First-principles data

PET-MAD, in a cluster expansion on structures that the potential relaxed and DFT didn't predicts that B2 ScIr (pair: Ir Sc) (remark: or higher) has a disordering temperature T_dis (MLIP-CE) of 4000 K and a temperature of complete disorder from a cluster expansion fitted to a machine-learned potential of 4000 K.

PET-MAD, in a cluster expansion on structures that the potential relaxed and DFT didn't predicts that BaMgSbAs (I4/mmm) (pair: As Sb) has a disordering temperature T_dis (MLIP-CE) of 1892 K, an antisite concentration at 1000 K from a cluster expansion fitted to a machine-learned potential of 5.5 % and a cluster-expansion ordering energy based on a machine-learned interatomic potential of 54 meV per atom.